Simulation summary

Within r2SCAN, Zr3Nb2Ge3B [Cmcm, #63] is found to have a total magnetic moment per atom of 0.00 Bohr magnetons per atom.
CdZnOF2 [Cc, #9] was studied in the Bethe-Salpeter equation (on r2SCAN's bands), where its first bright exciton energy above S_1 equals 0.000 meV.
Within r2SCAN, YScO3 [R3c, #161] (remark: without LO-TO splitting) is found to have an ω_max(Γ) of 649 1/cm.
Within the Bethe-Salpeter equation (on r2SCAN's bands, from HSE06's gap), rock-salt BaO (gap: HSE06) is found to have a first bright exciton energy (based on the HSE06 gap) of 3.17 eV.
Within r2SCAN, Na2Sr2Ti4VSi2O16(PO4) [Pc, #7] is found to have an ε(0) of 16.8.
Within HSE06, α-ThCl4 is found to have a calculated lowest direct bandgap of 5.39 eV.
Tl2ZnGeSe4 [I-42m, #121] was studied in r2SCAN+rVV10, where its average volume per atom equals 25.8 Å^3/atom.
NbCoP2 [P-6m2, #187] was studied in r2SCAN, where its formation energy per atom equals -0.77 eV per atom.
RhAsO4 [Cmcm, #63] was studied in r2SCAN, where its formation energy per atom equals -1.09 eV per atom.
K3Na5PbO6 [Pnma, #62] was studied in r2SCAN, where its calculated lowest direct bandgap equals 0.57 eV.
La2CdH2 [I4/mmm, #139] was studied in rev-vdW-DF2, where its D_calc equals 6.25 g/cm³, its ΔE vs. competing phases equals 7 meV atom⁻¹ and its DOS at the Fermi level equals 0.57 per eV per atom.
LaGeSi [I41md, #109] was studied in r2SCAN, where its average volume per atom equals 23.0 Å^3/atom.
Within r2SCAN+rVV10, GaGeSe [P-3m1] is found to have a formation energy per atom of -0.44 eV per atom.
Within an optimally tuned hybrid with spin-orbit coupling, NaAgS [P4/nmm, #129] is found to have a calculated band gap of 1.66 eV.
Within r2SCAN, CsBaSn4 [F-43m, #216] is found to have an average volume per atom of 33.3 Å^3/atom.
SrCrF6 [P-1, #2] was studied in r2SCAN+U (remark: the magnetic order is undecided), where its total magnetic moment per atom equals 0.25 Bohr magnetons per atom.